* Zn2HgS2Se [Cm]: DFT (LDA) calculated direct band gap 0.686 eV
* MnPtPd₂Ni₄ [Pmmm]: MACE-MPA-0 (machine-learned potential) G_Hill 79.99 GPa, aggregate Young's modulus Y (VRH) 209.5 GPa
* Co₂PtNi [Cmmm]: vdW-DF-C09 calculated band-gap energy 0.00 eV
* Co₂PdNiGe₄ [Pm], under biaxial strain of +1.5% in the (001) plane: DFT-PBEsol cell volume per atom 13.8 Å3/atom